When In4P2AsSb (I-4) is calculated with DFT (r2SCAN) (remark: without LO-TO splitting), the highest zone-center phonon frequency is 312 cm-1.

When Pb1 Se1 Sn4 Te4 (I4mm) is calculated with DFT (r2SCAN) (remark: without LO-TO splitting), the highest zone-center phonon frequency is 148 cm-1.